Computed values

## monoclinic Ba₂Co₂O₅ (P2₁)
HSE results
mean altermagnetic splitting in HSE06: 0.020 eV

## tetragonal Ca₂YP (P4/nmm)
r²SCAN results
largest atomic moment: 0.04 μB
magnetisation: 0.01 T
size of the spin polarisation at Fermi level: 3 %

## rhombohedral Ba₃Sm₄O₉ (R3)
GGA-PBEsol results
PBEsol gap of the bands other than f, at the valence in the Hubbard-I limit: 3.3 eV

## monoclinic ScMoSbO₆ (P2₁)
r2SCAN+rVV10 results
density: 5.76 g/cm³
energy above competing phases: 2 meV/atom
cohesive energy: 5.81 eV/atom
states at Fermi level: 0.05 per eV per atom

## orthorhombic MnPtCu (Pmm2)
r²SCAN results
remark: the magnetic order is undecided
net magnetic moment: 0.0 μB/atom

## trigonal TiFe₂Ni₄Zn₂Al₃ (P3̄m1), double counting: fixed, bands: pbesol, kelvin: 600
PBEsol+DMFT at 600 K with a fixed double counting, paramagnetic results
paramagnet's gap by DMFT: 0.0 eV
mass enhancement by DMFT: 1.42
electronic heat capacity coefficient γ by DMFT, per formula unit: 33.2 mJ/(mol K²)
paramagnet's largest lasting local moment along one axis by DMFT: 0.43 μB
largest instantaneous local moment along one axis by DMFT: 1.73 μB

## monoclinic AgInO(AsO₄) (P2₁/m)
r2SCAN+rVV10 results
density: 6.29 g/cm³
energy above competing phases: 74 meV/atom
cohesive energy: 4.12 eV/atom

## orthorhombic CoPtGa₂O₆ (I2₁2₁2₁)
r2SCAN+U results
net magnetic moment: 0.0 μB/atom

## Zn3Ti2N4 (Cm)
r²SCAN results
density: 5.18 g/cm³
energy above competing phases: 30 meV/atom
cohesive energy: 4.58 eV/atom
states at Fermi level: 0.05 per eV per atom

## hexagonal Ni₃Ga₂Ge (P6̄m2)
r²SCAN results
net magnetic moment: 0.0 μB/atom

## orthorhombic Y₂BeSi₂ (Pmm2)
r²SCAN results
largest atomic moment: 0.13 μB
magnetisation: 0.02 T
size of the spin polarisation at Fermi level: 7 %
lead of parallel spins over the best other order: 17 meV per magnetic atom

## trigonal CoBTe₃ (P3̄)
r2SCAN+rVV10 results
net magnetic moment: 0.0 μB/atom